First-principles data

When gaseous Mo(dmae)2 (name: bis(2-dimethylaminoethoxo)molybdenum) is calculated with B2GP-PLYP-D3(BJ)//ωB97X-D3(BJ) (remark: the singlet is spin-contaminated, so the true gap may differ much; a ground state's spin is unsure), the electronic energy of the singlet relative to the quintet is 0.62 eV.